Calculations on the (101) CaY3CuAu3Si4 surface in Cmcm with r2SCAN yield a work function of 3.74 eV.
Calculations on Pb2Bi2O4Se in I4/mmm with r²SCAN+rVV10 yield a density of 9.45 g/cm³, an energy above competing phases of 4 meV/atom and a cohesive energy of 4.00 eV/atom.
Calculations on Mg3Se2S in Cc with r²SCAN+rVV10 yield a net magnetic moment of 0.00 μB per atom.
Calculations on CuMn3O7 in P-1 with r²SCAN+U yield a volume of 10.3 Å³ per atom.